DFT results

When PdNi3FeZr (R3m) is calculated with PET-OMat-S (machine-learned potential) (remark: doubtful: the cell and its end members may not have kept one structure), the energy of mixing ΔE_mix (reference states: ZrFeNi4 and ZrFePd4, both in space group F-43m) is 6.809 meV/atom. We ran SevenNet-l3i5 (machine-learned potential) on a neutral rhodium antisite on the germanium site (Rh_Ge) (site 1 of 4) in Pd3RhGe4 (Pm) (32-atom cell, from the pure elements) and found that its ΔE_f is 1.40 eV. We ran HSE06 on a (100) slab of MoHf4Ge3 (I4/mcm) (10.4 Å film) and found that its work function φ is 4.05 eV. We ran r²SCAN on MgSr2P2 (Cmc2_1) and found that its ρ_calc is 3.222 g/cm³, its mean nearest-neighbour distance is 2.769 Å, its lattice parameter along the a axis is 4.334 Å, its b lattice parameter is 16.42 Å, its unit-cell parameter c is 7.576 Å and its mean separation ⟨d⟩ between phosphorus and its 2 closest neighbors is 2.650 Å. When ZnRh4Sc3 (R-3m) is calculated with LDA (remark: doubtful: the k-mesh, or the interpolation on it, may be too coarse), the near-Fermi-level density of states (DOS, window half-width ≈ 0.4 eV) is 0.327 states/eV per atom. When neutral interstitial lithium (Li_i) in lutetium fluoride (Pm-3m) (32-atom cell) is calculated with PBEsol, the calculated width of the largest electronic gap close to E_F is 5.195 eV and the calculated energy separation between the highest filled and lowest empty states is 0.072 eV. We ran PBEsol on the (110) surface of CrMn2C (Cmcm) (5.1 Å film) (remark: doubtful) and found that its calculated E_g is 0.00 eV. When a sheet of Hf2TaSe3Te3 (Cm) (2 layers) is calculated with HISS, the calculated E_g is 0.00 eV. When the (001) surface of Li3Ba2NbN4 (C2/c) (4.8 Å film) is calculated with r²SCAN, the electron affinity χ is 0.84 eV. When an iron substitutional on beryllium (Fe_Be) in zinc blende beryllium selenide (F-43m) (1 in 27) is calculated with WC, the total spin moment m_s of the cell is 3.998 Bohr magnetons and the largest local magnetic moment (spin contribution) is 3.118 Bohr magnetons. When an antimony substitutional on tellurium (Sb_Te) (6-fold site) in Te4O9 (R-3) (1 in 8) is calculated with rev-vdW-DF2 (remark: doubtful: the moment doesn't fit the electron count, so bands are partly filled on this k-mesh), the total spin moment m_s of the cell is 0.895 Bohr magnetons and the largest local magnetic moment (spin contribution) is 0.055 Bohr magnetons. When a neutral missing silicon atom (v_Si) in CuBaSi (P2_13) (24-atom cell) is calculated with r²SCAN, the average displacement of first-nearest-neighbor atoms away from the defect site is 0.379 Å and the maximum host-atom displacement Δr_max is 0.380 Å.